First-principles data

Crystal; Space group; Case; Functional; Remark; Result
ZrTaCo4; F-43m; Ir_Co, 1 in every 16 substituted; PBEsol; -; substitution energy -0.51 eV
K2MnI5; I4mm; (100) surface, 4.2 Å film; HSE06; -; computed band gap 0.94 eV
Sc2Ti2Ge2N; I4/mmm; -; vdW-DF2; doubtful: it includes the strain energy of another functional's geometry; formation energy -0.94 eV per atom
MgNi2In4(10-11) surface; R-3m; 3.7 Å thick film; MACE-MPA-0 (machine-learned potential); -; surface energy 0.67 J/m²
SrYAuSe3; Cmcm; Lu_Y, 25% Lu substitution; DD-r2SCANH+SOC; -; "computed widest gap near the Fermi level 2.261 eV; computed gap between filled and empty levels 2.261 eV"
In5AlP3As3; P1; Sb_P (site 3 of 3), 1 in every 6 substituted; PBEsol+D3(BJ); doubtful: it includes the strain energy of another functional's geometry; substitution energy 0.77 eV
SrAuAs; P-6m2; -; PET-OMat-S (machine-learned potential); -; volume 25.5 Å³ per atom
Zr3CuAl3Si2; P31m; Zn_Al, 1 in every 9 substituted; HSE06; -; density of states within about 0.4 eV of the Fermi level 0.304 states/eV per atom
ScOCl; Pmmn; two-dimensional crystal, layer number N = 1; HISS; -; electron affinity 3.04 eV
Chevrel-phase KMo6S8; -; -; r2SCAN+D3(BJ); -; density of states within about 0.4 eV of the Fermi level 0.589 states/eV per atom
Cd3S2Se; Immm; neutral v_Cd (site 2 of 2), vs. pure elements, 30 atoms/cell; PBEsol; -; formation energy 2.29 eV
Li2SeI6; R-3; -; PBEsol+D3(BJ); -; mean electron effective mass 0.82 electron masses